First-principles data

* LiBiTi2O6 in R3, +3% equibiaxial strain in (0001): PBE hole effective mass (harmonic mean over directions) 2.174 m_0
* chalcopyrite AgInS2 in I-42d, -1% biaxial strain in the (110) plane: SevenNet-l3i5 (machine-learned potential) E_strain 1.273 meV atom⁻¹, ⟨σ_∥⟩ (tension positive) -0.807 GPa
* Sn5Ge3 in P-43m: PBEsol Vickers hardness predicted by an empirical model 4.124 GPa, polycrystalline longitudinal elastic wave velocity v_l 3.911 km s⁻¹, shear sound speed (polycrystalline) 2.212 km s⁻¹, θ_D from the mean sound velocity 235.2 K
* VCoB2 in I-4m2: SevenNet-l3i5 (machine-learned potential) lowest zone-center optical phonon frequency (negative if imaginary) 131.0 1/cm
* HfWO5 in Pm: PBE (remark: doubtful: it includes the strain energy of another functional's geometry) formation energy from the elements -2.62 eV/atom
* CoTiF6 in Fm-3m, -3% biaxial strain in the (001) plane: HSE06 (remark: not the ground state) magnetic moment per atom 0.38 Bohr magnetons per atom
* SnSiS2Se2, sheet, +3% biaxial strain in its plane: HSE06@PBE computed direct band gap 1.358 eV
* NbW3S8 in P-6m2, +2.4% equibiaxial strain in (0001): GFN1-xTB (tight binding) volume 17.6 Å³ per atom